w-AlN, (10-10) slab, 5.4 Å film | LDA | E_vac − E_VBM 5.96 eV [experiment: AlN (P63mc): ionisation energy = 9.5 eV (air-exposed epitaxial film, unchanged after sputter and anneal, synchrotron ARUPS)]
monoclinic MoMnO4 (space group P2/c), (001) slab, 4.7 Å film | LDA (remark: not the ground state) | net magnetization 0.66 μ_B/atom
rhombohedral ordered In0.5Ga0.5S (space group R3m), 2D form, 4 layers | PBE+D3(BJ) | avg. NN distance rNN 2.445 Å | separation of the outermost nuclei along the surface normal 28.66 Å | average layer-to-layer distance 7.908 Å
hexagonal Si2CGe (space group P63mc), neutral germanium antisite on the silicon site (4-fold site), 32-atom cell, from the pure elements | PET-OMAD-S (machine-learned potential) | E_form 0.54 eV